| Formula | Space group | Functional | Remark | Result |
|---|---|---|---|---|
| monoclinic Cr2ZrTe4 | C2/m, No. 12 | r2SCAN+rVV10 | - | ω_p 2.56 eV; Fermi velocity v_F (rms) 4.24 ×10⁵ m/s; ρ·λ 34.0 ×10⁻¹⁶ Ω m²; minimum unscreened plasma frequency 1.17 eV; highest plasma frequency ω_p in any direction 3.26 eV; ρ_0λ along the best axis 21.2 ×10⁻¹⁶ Ω m² |
| monoclinic Pd4AgS | C2/c, No. 15 | r2SCAN | - | electric field gradient V_zz at Ag 2.08 ×10²¹ V/m²; Ag-site field-gradient asymmetry parameter 0.38; electric field gradient V_zz at S 2.10 ×10²¹ V/m²; S-site field-gradient asymmetry parameter 0.45; size of the S NMR quadrupolar coupling C_Q 3.52 MHz; highest zero-field quadrupole resonance frequency of the S nuclei 1.82 MHz |
| monoclinic CaMo3(BO3)4 | C2, No. 5 | r2SCAN+U | - | electric field gradient V_zz at Ca -2.65 ×10²¹ V/m²; Ca-site field-gradient asymmetry parameter 0.78; size of the Ca NMR quadrupolar coupling C_Q 2.61 MHz; highest zero-field quadrupole resonance frequency of the Ca nuclei 0.524 MHz |
| monoclinic BaBiSb | P21/m, No. 11 | r2SCAN+rVV10 | - | size of the Bi NMR quadrupolar coupling C_Q 921 MHz; highest zero-field quadrupole resonance frequency of the Bi nuclei 153 MHz; electric field gradient V_zz at Sb -46.8 ×10²¹ V/m²; Sb-site field-gradient asymmetry parameter 0.20; size of the Sb NMR quadrupolar coupling C_Q 615 MHz; highest zero-field quadrupole resonance frequency of the Sb nuclei 183 MHz |
| monoclinic Rb2Hg2TeO6 | C2/m, No. 12 | r2SCAN | - | hole eff. mass (b direction) 1.4 m_0; hole band mass in a direction inclined at 5° to [100] 7.9 m_0; effective hole mass along a direction tilted 5° from the normal to the a–b plane 28 m_0 |
| monoclinic Na2LaAcS4 | P2/m, No. 10 | r2SCAN+rVV10 | - | ΔE(VB1–VB2) 0.01 eV |
| orthorhombic Sc3ZrSn2 | Cmmm, No. 65 | r2SCAN | - | net magnetic moment μ 0.4 μ_B/atom |
| TiNbCo4 | F-43m | r2SCAN | - | logarithmic derivative of the magnetic moment with respect to volume 1.70; bulk modulus under hydrostatic loading 200 GPa |
| monoclinic Ba6AsP2N | P21/c, No. 14 | r2SCAN+rVV10 | - | Pugh ratio (K/G) 3.06; longitudinal sound velocity 3.24 km s⁻¹; transverse speed of sound 1.54 km s⁻¹; average acoustic velocity 1.74 km s⁻¹; T_D 159 K; amorphous limit of the lattice thermal conductivity 0.33 W/(m·K) |
| orthorhombic MgCrVO4 | Imma, No. 74 | r2SCAN+U | - | width of the fully spin-polarized energy window below the VBM 0.72 eV; absolute difference between majority- and minority-spin CBM energies 0.97 eV |
| hexagonal PtSi | P63/mmc, No. 194 | r2SCAN | - | density of states at the Fermi level 0.31 per eV per atom |
| DyCu3Mn4O12 | Im-3 | r2SCAN+U | 4f levels left out | total magnetic moment without the 4f contribution 10.00 μB per formula unit; magnetization excluding 4f moments 0.61 T; P(E_F) in % without 4f magnetic moments 100 |
| monoclinic C4H16Cl4CuN2O2 | C2/c, No. 15 | r2SCAN+rVV10 | - | shortest H–O bond length 0.97 Å; shortest N–H bond length 1.03 Å; shortest H–C bond length 1.09 Å; shortest Cu–Cl bond length 2.24 Å; shortest H–Cl bond length 2.24 Å |
| NbV3W2 | Cmmm | r2SCAN | - | DOS(E_F) (with SOC) 1.19 per eV per atom; binding energy per atom relative to free atoms (SOC included) 5.93 eV/atom |
| rhombohedral CdIn4P4S | R3m, No. 160 | r2SCAN + SOC | - | valence-band spin splitting Δ_v 0.00 meV; spin-orbit-induced spin splitting in the conduction band 0.00 meV |
| tetragonal Sc3Pt4Al | P4/mmm, No. 123 | r2SCAN | metallic, and in good metals electrons carry most of the heat | Pugh ratio (K/G) 3.38; longitudinal sound velocity 4.39 km s⁻¹; transverse speed of sound 2.02 km s⁻¹; average acoustic velocity 2.28 km s⁻¹; T_D 265 K; amorphous limit of the lattice thermal conductivity 0.71 W/(m·K) |
| tetragonal CaFe2Ga2C | P4/mmm, No. 123 | r2SCAN | - | largest sphere-integrated spin magnetic moment 1.99 μ_B; energy of the most stable non-altermagnetic spin configuration with respect to the most stable altermagnetic one -81 meV per magnetic atom |
| tetragonal SrPdCuP2 | I-4m2, No. 119 | r2SCAN | - | energy width ΔE of the hyperbolic window 0.15 eV; mean imaginary part of the interband dielectric function from 800 to 2500 nm 7.7 |
| tetragonal TmZn12 | I4/mmm, No. 139 | r2SCAN | - | mean atoms-in-molecules (AIM) basin volume for Tm 16.4 Å³; mean atoms-in-molecules (AIM) basin volume for Zn 14.8 Å³ |
| orthorhombic Co2ZnGe2 | Pmma, No. 51 | HSE06 | - | calculated bandgap energy 0.0 eV |
| hexagonal TmMg2 | P63/mmc, No. 194 | r2SCAN | - | V/N 25 Å³ per atom |
| Bi2MnSbO8 | Cmmm | HSE06 | - | highest Mn on-site moment magnitude within atom-centered spheres 3.52 μ_B; highest O on-site moment magnitude within atom-centered spheres 0.11 μ_B |
| BiZr3F15 | P-1 | r2SCAN shifted to the HSE06 gap | - | E_onset (direct absorption, α = 1/μm) 7.02 eV; calculated onset–gap separation (E_onset − E_gap) 0.06 eV; E_onset (direct absorption, α = 10/μm) 7.44 eV; direct optical absorption coefficient α at λ = 589 nm 0.00 per μm; ideal PCE at 0.5 μm absorber thickness (direct transitions only) 0.0 % |
| CaYNi4Si4 | P4/mmm | r2SCAN | - | absorption cross section per particle volume (C_abs/V) for a small sphere immersed in water, 400 to 700 nm 25 μm²/μm³; absorption cross section per particle volume (C_abs/V) for a small sphere immersed in water, 700 to 1350 nm 6.7 μm²/μm³ |
| triclinic V4O5F7 | P1, No. 1 | r2SCAN+U | - | 24 component of the elastic stiffness tensor in Voigt notation 5.1 GPa; 25 component of the elastic stiffness tensor in Voigt notation 0.0 GPa; 26 component of the elastic stiffness tensor in Voigt notation -1.5 GPa; 34 component of the elastic stiffness tensor in Voigt notation 8.8 GPa; 35 component of the elastic stiffness tensor in Voigt notation 0.5 GPa; 36 component of the elastic stiffness tensor in Voigt notation -0.2 GPa |
| monoclinic K5NaO3 | C2/m, No. 12 | r2SCAN shifted to the HSE06 gap | - | refractive index at 589 nm for light polarized at 43° to a 1.81; RI at 589 nm (along b) 1.97; refractive index at 589 nm at 25° to the c axis 1.99 |
| tetragonal Rh3PtIn4 | I4/mmm, No. 139 | r2SCAN | - | energy width ΔE of the hyperbolic window 0.00 eV; mean imaginary part of the interband dielectric function from 800 to 2500 nm 16 |
| rhombohedral Fr3AuSe2 | R-3c, No. 167 | r2SCAN+rVV10 | - | mean Bader effective charge Q_B of Fr 0.77 e; mean Bader effective charge Q_B of Au -0.29 e; mean Bader effective charge Q_B of Se -1.01 e |
| Tl2HfSb2O6 | C2/m | r2SCAN+rVV10 shifted to the HSE06 gap | - | refractive index at 589 nm at 12° to the c axis 2.42; refractive index at 589 nm for light polarized at 30° to a 2.50; RI at 589 nm (along b) 2.87 |
| tetragonal BaCu4Sn2 | I4/mcm, No. 140 | r2SCAN | - | shear modulus G 36.1 GPa; modulus of elasticity in tension 93.8 GPa; negative ratio of transverse to axial strain 0.30; ρ_calc 7.71 g/cm3; bulk modulus under hydrostatic loading 77.4 GPa; universal elastic anisotropy index 0.81 |
| tetragonal ZrPt9Ga2 | P4/mmm, No. 123 | r2SCAN | - | electric field gradient V_zz at Zr 0.11 ×10²¹ V/m²; Zr-site field-gradient asymmetry parameter 0.00; size of the Zr NMR quadrupolar coupling C_Q 0.463 MHz; highest zero-field quadrupole resonance frequency of the Zr nuclei 0.139 MHz; electric field gradient V_zz at Ga 0.06 ×10²¹ V/m²; Ga-site field-gradient asymmetry parameter 0.00 |
| monoclinic Ba5Co5O14 | C2, No. 5 | r2SCAN+U shifted to the HSE06 gap | - | calculated onset–gap separation (E_onset − E_gap) 0.15 eV; E_onset (direct absorption, α = 10/μm) 2.79 eV; direct optical absorption coefficient α at λ = 589 nm 0.00 per μm; ideal PCE at 0.5 μm absorber thickness (direct transitions only) 10.4 % |